DFT results

Crystal & System & Theory & Remark & Infrared intensity (per cell, field normal to the surface) [km/mol] \\
\hline
alpha-cristobalite SiO2 (101) surface carrying 4.9 × 10¹⁴ single silanols/cm² & band of the C-O stretch of CO bonded to Ru (the lower in wavenumber of 2 such; one mode per cell) at the reacting site after the step O-H* + RuCpEt(CO)2 → O-Ru(C5H5)(CO)2* + C2H6, 1.6 nm² supercell & r2SCAN+rVV10 & not checked against measurements; the product may have lower forms & 64 \\